Formula, Case, Functional, Shortest bond of P (at its best place at the wall) [Å], Bader charge of P (at its best place at the wall) [e], Shortest bond of P (in its preferred domain) [Å], Bader charge of P (in its preferred domain) [e]
P impurity replacing Hf at the 180° DW on (010) in the polar o-phase (Pca2_1) of Hf0.5Zr0.5O2, "opposite sign of tetragonal distortion in the two domains, no polar-layer offset, local Pbca structure, cations layered along [001], defect of charge +1 at fractional coordinates (0, 0, 0) of the paraelectric parent, wall area 53 Å² per defect", r2SCAN+rVV10, 1.56, 3.86, 1.56, 3.86